Calculated properties

At the r2SCAN meta-GGA level, Lu₄Cu₃ZnSn₄ (P3m1) shows a shear modulus of elasticity of 57 GPa and an elastic modulus (E) of 140 GPa.